Computed values

RbK4CuO2S (space group P4/mmm) by DFT (LDA) → computed band gap E<sub>g</sub> 1.3 eV
CdBeZn2S4 (space group P3m1), +2.25% shear strain between [1-100] and [0001] by HISS+SOC → computed band gap E<sub>g</sub> 3.4 eV
Ba<sub>2</sub>SrAs<sub>2</sub> (space group No. 164) by hybrid DFT (HSE06) → computed band gap E<sub>g</sub> 1.0 eV
SrCa2NSb (space group P4/mmm) by HSE12 → computed band gap E<sub>g</sub> 1.2 eV
ordered SnS<sub>0.5</sub>Te<sub>0.5</sub> (space group No. 166), using the Pb<sub>2</sub>STe cell parameters by DFT (LDA) → computed band gap E<sub>g</sub> 0.0 eV
ordered CsAl<sub>0.5</sub>Ga<sub>0.5</sub>F<sub>4</sub> (space group No. 139) by DD-PBE0 → computed band gap E<sub>g</sub> 11.8 eV
Ga<sub>2</sub>NAs (space group No. 156), (11-20) biaxial strain, ε = +0.5% by hybrid DFT (HSE06) → computed band gap E<sub>g</sub> 0.0 eV
Ti<sub>2</sub>IrSi<sub>3</sub> (space group No. 123) by hybrid DFT (HSE06) → computed band gap E<sub>g</sub> 0.0 eV